First-principles data

DFT (PBE) gives ZrTi9Ge6 (space group Amm2) (+0.8% biaxial strain in the (010) plane) a volume of 16.8 Å³ per atom.
DFT (PBEsol) predicts that Fe3NiN (space group Pm-3m) has a lattice constant a of 3.712 Å, a density of 7.801 g/cm³ and a mean distance to the nearest neighbour of 2.010 Å. As measured, Fe3NiN (Pm-3m) has a = 3.79 Å (cubic antiperovskite).
MACE-MPA-0 (machine-learned potential) predicts that AgPd2AuGe2 (space group P3m1) has a volume of 17.0 Å³ per atom.
DFT (PBE) gives TiAlNb5Ru7 (space group Amm2) a density of 9.556 g/cm³, a mean distance to the nearest neighbour of 2.668 Å, a lattice constant a of 3.089 Å, a lattice constant b of 4.420 Å, a lattice constant c of 31.74 Å and a mean distance from the Al site to its 8 nearest neighbours of 2.684 Å.
DFT-LDA predicts that GaAl (space group C2/m) has a mean Fermi velocity of 12.82 10⁵ m/s.
DFT (PBEsol) gives NaLiGa2Se4 (space group C222_1) (+1% uniaxial strain along [010]) a calculated band gap of 1.87 eV.
DFT (PBE) gives GeSi5C6 (space group P3m1) a volume of 10.8 Å³ per atom.
DFT (PBEsol) gives β-copper(II) pyrophosphate (+1% biaxial strain in the (100) plane) (remark: not the ground state) a net magnetic moment of 0.16 μB per atom.
DFT (PBEsol) gives K2PtC2 (space group P-3m1) (+1% biaxial strain in the (0001) plane) a calculated band gap of 0.83 eV.
r2SCAN meta-GGA gives FeTeO4 (space group Cmmm) (remark: not the ground state; doubtful: it includes the strain energy of another functional's geometry) a formation energy of -1.19 eV per atom.
AM05 gives CaCu5-type SrCu5 (+4.5% biaxial strain in the (0001) plane) a calculated band gap of 0.00 eV.
r2SCAN meta-GGA gives CaLaAuSi3 (space group Amm2) (-2.25% biaxial strain in the (001) plane, other dimensions held) a mean distance to the nearest neighbour of 2.615 Å, a shortest distance from La to its first shell of neighbours of 3.116 Å and a longest distance from La to its first shell of neighbours of 3.286 Å.